Simulation summary

With DFT-PBEsol, we obtain for tetragonal LiFe2B2 [I4/mmm] a Voigt–Reuss–Hill shear modulus of 43.84 GPa, a VRH-averaged elastic modulus E of 121.9 GPa and a Voigt-Reuss-Hill Poisson ratio ν_VRH of 0.390. With DFT (LDA), we obtain for rhombohedral Sc2InS [R-3m] a Debye temperature ΘD from the average sound velocity of 384.8 K. Calculations on hexagonal Cr2AlN [P63/mmc] with HSEsol yield an average volume per atom of 11.5 Å^3/atom. Calculations on IrNi3Pt6Al2 [P3m1] with BEEF-vdW yield a DOS within ~0.4 eV of EF of 1.230 states/eV per atom. With DFT (LDA), we obtain for zeta-CoZn13 a DOS within ~0.4 eV of EF of 0.196 states/eV per atom. Calculations on tetragonal FeV2InN [P4/mmm] with DFT-PBEsol yield a net spin moment of 0.35 Bohr magnetons per atom. With hybrid DFT (HSE06), we obtain for hexagonal LuIrAl [P-62m] a DOS within ~0.2 eV of EF of 0.455 states/eV per atom. Calculations on BaCaPH [P63mc] with DFT-PBEsol yield a bulk modulus B of 37 GPa. With PBEsol+D3(BJ), we obtain for triclinic CH8N4O4Te [P-1] (remark: doubtful: it includes the strain energy of another functional's geometry) a ΔHf of -0.57 eV/atom. With PET-MAD-S 1.6 (machine-learned potential), we obtain for BiInF6 [R-3] a lowest optical phonon frequency at Γ (imaginary shown as negative) of 74.15 cm-1. With hybrid DFT (HSE06), we obtain for Lu2TeS [R3m] a bulk modulus B of 85 GPa. Calculations on L12 TiCo3 [Pm-3m] (+2.4% strain along [111], no Poisson relaxation) with DFT (r2SCAN) (remark: doubtful) yield a theoretical band gap Eg of 0.00 eV.